formula & case & functional & remark & result \\
\hline
a-In–Ga–Zn–O with cation ratio In:Ga:Zn = 3:2:1 & O atom (bonded to 3 In at 2.06 to 2.26 Å), defect-free, quenched sample 8 & r2SCAN meta-GGA & such values missed their lab check; a learned potential made the glass; the sign means little, as η is near 1 & quadrupole coupling C_Q of ¹⁷O -5.15 MHz; field-gradient asymmetry η 0.97 \\
amorphous In-Zn-O with In:Zn = 1:1 & O atom (bonded to 4 In; to 3 In without the defect; 3.44 Å from the defect) at interstitial H (charge -1; as a hydroxyl; nearest metals Zn at 2.5 Å, In at 2.6 Å, In at 2.8 Å, Zn at 2.8 Å and In at 3.5 Å) & LAK on r²SCAN geometries & such values missed their lab check; a learned potential made the glass; it may ionize in a larger cell; metals trap two of the electrons, and in HSE06 such forms are almost never as stable as charge +1; includes a lasting rearrangement of the glass & quadrupole coupling C_Q of ¹⁷O 2.75 MHz \\
a-In–Ga–Zn–O with cation ratio In:Ga:Zn = 5:1:6 & O atom (bonded to 2 In and 2 Zn; 3.42 Å from the defect) at an O vacancy with one H 2.5 Å away (charge -1; as H on metal; the missing O was bonded to 2 In and 2 Zn; the metals nearest to the vacant site are In at 1.6 Å, In at 1.9 Å, In at 2.5 Å, Zn at 2.5 Å and Zn at 2.8 Å) & r2SCAN meta-GGA & such values missed their lab check; a learned potential made the glass; it may ionize in a larger cell; metals trap two of the electrons, and in HSE06 such forms are almost never as stable as charge +1; includes a lasting rearrangement of the glass & quadrupole coupling C_Q of ¹⁷O 3.81 MHz; field-gradient asymmetry η 0.33 \\
amorphous Ga-Zn oxide (Ga:Zn = 5:1) & O atom (neighbours Ga at 1.85 Å (which has 4 O), Ga at 1.94 Å (5 O), Zn at 2.08 Å (4 O); 2.45 Å from the defect) at interstitial H (charge -1; as H on metal; nearest metals Ga at 1.6 Å, Zn at 1.9 Å, Ga at 3.0 Å, Ga at 3.2 Å and Ga at 3.2 Å) & HSE06 on r²SCAN geometries & such values missed their lab check; a learned potential made the glass; usually not the lowest form at this charge & quadrupole coupling C_Q of ¹⁷O 4.91 MHz; field-gradient asymmetry η 0.73 \\
amorphous In-Zn-O with In:Zn = 1:2 & O atom (bonded to 3 Zn; to 1 In and 3 Zn without the defect; 3.39 Å from the defect) at an O vacancy with two H 4.3 Å away (charge 0; as two H on metals; the missing O was bonded to 4 In; the metals nearest to the vacant site are In at 2.2 Å, In at 2.7 Å, In at 2.7 Å, In at 2.9 Å and Zn at 3.0 Å) & LAK on r²SCAN geometries & such values missed their lab check; a learned potential made the glass; includes a lasting rearrangement of the glass & quadrupole coupling C_Q of ¹⁷O 4.27 MHz \\
amorphous In-Ga-Zn oxide (In:Ga:Zn = 2:3:1) & O atom (bonded to 2 In and 1 Ga; 3.99 Å from the defect) at an O vacancy holding one H (charge -1; as H on metal; the missing O was bonded to 1 In, 2 Ga and 1 Zn; nearest metals Ga at 1.6 Å, Ga at 1.8 Å, Zn at 2.5 Å, In at 2.8 Å and Ga at 3.3 Å) & LAK on r²SCAN geometries & such values missed their lab check; a learned potential made the glass; metals trap two of the electrons, and in HSE06 such forms are almost never as stable as charge +1 & quadrupole coupling C_Q of ¹⁷O -2.32 MHz \\
amorphous In-Ga-O with In:Ga = 3:1 & O atom (bonded to 2 In and 1 Ga; 3.61 Å from the defect) at interstitial H (charge -1; as a hydroxyl; nearest metals Ga at 2.3 Å, In at 2.7 Å, In at 2.8 Å, In at 2.9 Å and In at 3.1 Å) & HSE06 on r²SCAN geometries & such values missed their lab check; a learned potential made the glass; metals trap two of the electrons, and in HSE06 such forms are almost never as stable as charge +1; includes a lasting rearrangement of the glass & quadrupole coupling C_Q of ¹⁷O 5.14 MHz \\
InGaZnO$_4$ quenched into the amorphous state at 3 K ps⁻¹ & O atom (bonded to 1 In and 2 Ga; 2.58 Å from the defect) at an O vacancy with one H 2.3 Å away (charge -1; as H on metal; the missing O was bonded to 2 In and 1 Ga; the metals nearest to the vacant site are Ga at 1.4 Å, In at 1.8 Å, In at 2.2 Å, Ga at 3.3 Å and Zn at 3.5 Å) & HSE06 on r²SCAN geometries & such values missed their lab check; a learned potential made the glass; metals trap two of the electrons, and in HSE06 such forms are almost never as stable as charge +1 & quadrupole coupling C_Q of ¹⁷O 6.49 MHz \\
a-In–Ga–Zn–O with cation ratio In:Ga:Zn = 1:3:6 & O atom (bonded to 1 Ga and 2 Zn at 1.83 to 1.98 Å), defect-free, quenched sample 5 & HSE06 on r²SCAN geometries & such values missed their lab check; a learned potential made the glass; the sign means little, as η is near 1 & quadrupole coupling C_Q of ¹⁷O 5.10 MHz \\
amorphous In-Ga-Zn oxide (In:Ga:Zn = 1:4:1) & O atom (bonded to 1 In and 2 Ga at 1.81 to 2.08 Å), defect-free, quenched sample 6 & HSE06 on r²SCAN geometries & such values missed their lab check; a learned potential made the glass & quadrupole coupling C_Q of ¹⁷O 4.70 MHz \\
amorphous In-Zn-O with In:Zn = 5:1 & O atom (bonded to 4 In at 2.07 to 2.36 Å), defect-free, quenched sample 4 & r2SCAN meta-GGA & such values missed their lab check; a learned potential made the glass & quadrupole coupling C_Q of ¹⁷O 1.93 MHz; field-gradient asymmetry η 0.73 \\
amorphous Ga-Zn oxide (Ga:Zn = 1:1) & O atom (bonded to 2 Ga and 1 Zn; 3.23 Å from the defect) at an O vacancy holding one H (charge -1; as H on metal; the missing O was bonded to 2 Ga and 1 Zn; nearest metals Ga at 1.9 Å, Zn at 2.1 Å, Ga at 2.6 Å, Zn at 3.0 Å and Zn at 3.1 Å) & LAK on r²SCAN geometries & such values missed their lab check; a learned potential made the glass; metals trap two of the electrons & quadrupole coupling C_Q of ¹⁷O 4.30 MHz \\
amorphous In-Ga-O with In:Ga = 1:5 & O atom (bonded to 1 In and 2 Ga; 2.94 Å from the defect) at an O vacancy with one H 2.2 Å away (charge -1; as H on metal; the missing O was bonded to 3 Ga; the metals nearest to the vacant site are Ga at 1.5 Å, Ga at 1.6 Å, Ga at 2.2 Å, In at 3.2 Å and Ga at 3.4 Å) & LAK on r²SCAN geometries & such values missed their lab check; a learned potential made the glass; metals trap two of the electrons, and in HSE06 such forms are almost never as stable as charge +1; the sign means little, as η is near 1 & quadrupole coupling C_Q of ¹⁷O 4.95 MHz \\
a-In–Ga–Zn–O with cation ratio In:Ga:Zn = 3:1:2 & O atom (bonded to 3 In and 1 Zn; 2.50 Å from the defect) at an O vacancy holding two H (charge +2; as one H on metal and a hydroxyl; the missing O was bonded to 1 In and 2 Zn; nearest metals Zn at 1.9 Å, Zn at 2.0 Å, In at 2.1 Å, In at 3.3 Å and Ga at 3.4 Å) & r2SCAN meta-GGA & such values missed their lab check; a learned potential made the glass & quadrupole coupling C_Q of ¹⁷O 2.83 MHz; field-gradient asymmetry η 0.28 \\
amorphous In-Ga-Zn oxide (In:Ga:Zn = 2:1:1) & O atom (bonded to 3 In at 2.07 to 2.17 Å), defect-free, quenched sample 8 & r2SCAN meta-GGA & such values missed their lab check; a learned potential made the glass & quadrupole coupling C_Q of ¹⁷O 5.38 MHz; field-gradient asymmetry η 0.29 \\
amorphous In-Zn-O with In:Zn = 2:1 & O atom (bonded to 2 In and 2 Zn; to 1 In and 2 Zn without the defect; 3.04 Å from the defect) at interstitial H (charge -1; as a hydroxyl; nearest metals Zn at 2.5 Å, In at 2.6 Å, In at 2.6 Å, Zn at 2.7 Å and In at 2.9 Å) & HSE06 on r²SCAN geometries & such values missed their lab check; a learned potential made the glass; it may ionize in a larger cell; metals trap two of the electrons, and in HSE06 such forms are almost never as stable as charge +1; includes a lasting rearrangement of the glass & quadrupole coupling C_Q of ¹⁷O 2.13 MHz \\
amorphous Ga-Zn-O with Ga:Zn = 1:2 & O atom (bonded to 1 Ga and 2 Zn at 1.81 to 2.00 Å), defect-free, quenched sample 5 & HSE06 on r²SCAN geometries & such values missed their lab check; a learned potential made the glass; the sign means little, as η is near 1 & quadrupole coupling C_Q of ¹⁷O -5.03 MHz \\
amorphous Ga-Zn-O with Ga:Zn = 2:1 & O atom (bonded to 1 Ga and 2 Zn at 1.79 to 2.00 Å), defect-free, quenched sample 3 & r2SCAN meta-GGA & such values missed their lab check; a learned potential made the glass; the sign means little, as η is near 1 & quadrupole coupling C_Q of ¹⁷O -4.50 MHz; field-gradient asymmetry η 0.94 \\
amorphous In-Ga oxide (In:Ga = 1:2) & O atom (bonded to 1 In and 2 Ga; 3.46 Å from the defect) at an O vacancy holding two H (charge +2; as one H on metal and a hydroxyl; the missing O was bonded to 3 Ga; nearest metals Ga at 1.8 Å, Ga at 2.3 Å, Ga at 2.7 Å, Ga at 3.0 Å and Ga at 3.0 Å) & r2SCAN meta-GGA & such values missed their lab check; a learned potential made the glass & quadrupole coupling C_Q of ¹⁷O 4.32 MHz; field-gradient asymmetry η 0.64 \\
amorphous In-Zn oxide (In:Zn = 1:3) & O atom (bonded to 3 In; 2.84 Å from the defect) at an O vacancy (charge 0; the missing O was bonded to 1 In and 3 Zn; nearest metals In at 1.7 Å, Zn at 1.8 Å, Zn at 2.1 Å, Zn at 2.5 Å and In at 3.3 Å) & r2SCAN meta-GGA & such values missed their lab check; a learned potential made the glass; it may ionize in a larger cell & quadrupole coupling C_Q of ¹⁷O 4.35 MHz; field-gradient asymmetry η 0.33 \\
a-In–Ga–Zn–O with cation ratio In:Ga:Zn = 4:1:1 & O atom (bonded to 1 In and 2 Ga; 2.92 Å from the defect) at interstitial H (charge -1; as a hydroxyl; nearest metals In at 2.4 Å, Ga at 2.5 Å, In at 2.5 Å, In at 2.6 Å and Zn at 2.7 Å) & r2SCAN meta-GGA & such values missed their lab check; a learned potential made the glass; it may ionize in a larger cell; metals trap two of the electrons, and in HSE06 such forms are almost never as stable as charge +1; includes a lasting rearrangement of the glass & quadrupole coupling C_Q of ¹⁷O 4.68 MHz; field-gradient asymmetry η 0.43 \\
amorphous In-Ga-O with In:Ga = 2:1 & O atom (bonded to 3 In and 1 Ga at 1.90 to 2.52 Å), defect-free, quenched sample 7 & HSE06 on r²SCAN geometries & such values missed their lab check; a learned potential made the glass; the sign means little, as η is near 1 & quadrupole coupling C_Q of ¹⁷O 3.33 MHz \\
amorphous In-Ga-O with In:Ga = 1:1 & O atom (bonded to 2 In; 3.64 Å from the defect) at an O vacancy with one H 2.5 Å away (charge -1; as H on metal; the missing O was bonded to 3 In; the metals nearest to the vacant site are In at 1.6 Å, In at 1.9 Å, In at 2.2 Å, Ga at 3.2 Å and In at 3.5 Å) & HSE06 on r²SCAN geometries & such values missed their lab check; a learned potential made the glass; metals trap two of the electrons, and in HSE06 such forms are almost never as stable as charge +1 & quadrupole coupling C_Q of ¹⁷O 5.81 MHz \\
amorphous In-Ga-Zn oxide (In:Ga:Zn = 2:1:2) & O atom (bonded to 2 In and 1 Zn at 1.92 to 2.07 Å), defect-free, quenched sample 7 & HSE06 on r²SCAN geometries & such values missed their lab check; a learned potential made the glass & quadrupole coupling C_Q of ¹⁷O 5.87 MHz \\
In$_2$O$_3$ in the amorphous state & O atom (bonded to 4 In at 2.12 to 2.55 Å), defect-free, quenched sample 5 & HSE06 on r²SCAN geometries & such values missed their lab check; a learned potential made the glass & quadrupole coupling C_Q of ¹⁷O -1.88 MHz \\
amorphous Ga2O3 & O atom (bonded to 3 Ga at 1.87 to 1.98 Å), defect-free, quenched sample 6 & r2SCAN meta-GGA & such values missed their lab check; a learned potential made the glass & quadrupole coupling C_Q of ¹⁷O -2.72 MHz; field-gradient asymmetry η 0.61 \\
amorphous In-Zn-O with In:Zn = 1:5 & O atom (bonded to 4 Zn; 3.53 Å from the defect) at interstitial H (charge +1; as a hydroxyl; nearest metals In at 2.5 Å, Zn at 2.5 Å, Zn at 2.6 Å, Zn at 2.8 Å and Zn at 2.8 Å) & r2SCAN meta-GGA & such values missed their lab check; a learned potential made the glass; includes a lasting rearrangement of the glass; the sign means little, as η is near 1 & quadrupole coupling C_Q of ¹⁷O 1.99 MHz; field-gradient asymmetry η 0.90 \\
a-In–Ga–Zn–O with cation ratio In:Ga:Zn = 4:2:3 & O atom (bonded to 3 In; to 4 In without the defect; 2.36 Å from the defect) at an O vacancy (charge +2; the missing O was bonded to 2 In, 1 Ga and 1 Zn; nearest metals In at 2.1 Å, Zn at 2.3 Å, Ga at 2.5 Å, In at 2.7 Å and In at 3.4 Å) & r2SCAN meta-GGA & such values missed their lab check; a learned potential made the glass & quadrupole coupling C_Q of ¹⁷O 4.28 MHz; field-gradient asymmetry η 0.25 \\